NbNOF6 in R3, (12-32) surface by r²SCAN+rVV10 (remark: perhaps lowered by a distortion) -> surface energy σ 0.14 J/m2
monoclinic Ca2Ga2TeO8 in C2/m, #12 by r2SCAN -> modulus of rigidity 54 GPa, Young's modulus (Y) 140 GPa
triclinic MgZnIn4Ge2N8 in P1, #1 by r²SCANh -> formation energy -0.31 eV/atom
(112)-oriented orthorhombic LiLaMg2 surface in Cmcm, #63 by r2SCAN -> vacuum work function 3.33 eV
Na2LiTaNb2O6 in P3m1, (10-11) surface by r2SCAN (remark: may be polar) -> surface energy σ 1.81 J/m2
rhombohedral SnGe4Se5 in R3m, #160 by r²SCAN+rVV10 -> modulus of rigidity 25 GPa, Young's modulus (Y) 60 GPa
orthorhombic TaNiB in Pnma, #62 by r²SCAN, with independent particles -> k_film(193 nm) 2.06, refractive index n of the film at 193 nm 2.18, thickness needed to block 193 nm light to OD 3 51 nm
PbGdFeTiO6 in P21 by r2SCAN -> K_0 152 GPa